First-principles data

formula & space group & theory & cell volume per atom [Å3/atom] \\
\hline
CuSbOS & P4/nmm & r²SCAN & 15.2 \\
Ta2NbRu & P4/mmm & r²SCAN & 16.6 \\
monoclinic Ca(OH)Br & C2/m & r²SCAN+rVV10 & 17.7 \\
orthorhombic FrCoAlF6 & Imma & r²SCAN+U & 14.8 \\
monoclinic HfZrTiNi3PdAs4 & Pm & r²SCAN & 15.9 \\
RbTl2U3Se8 & Cm & r²SCAN+rVV10 & 34.0 \\
cubic YScRuPt & F-43m & r²SCAN & 18.5 \\
orthorhombic CuAsSe2 & Pnma & r²SCAN+rVV10 & 21.7 \\
C14H8Mn2N12W & P-1 & r²SCAN+rVV10 & 12.9 \\
orthorhombic V(CN2)F & Cmcm & r²SCAN+rVV10 & 10.6 \\
tetragonal LiNd2Si2 & P4/mbm & r²SCAN & 23.9 \\
tetragonal CaMnPd6 & P4/mmm & r²SCAN & 16.0 \\
triclinic AgMoF6 & P-1 & r²SCAN+U & 15.5 \\
LaRh5SbP2 & P4/mmm & r²SCAN & 18.4 \\
LaRhCuZn & R3m & r²SCAN & 19.6 \\
CuScSnSe3 & Cmcm & r²SCAN & 21.9 \\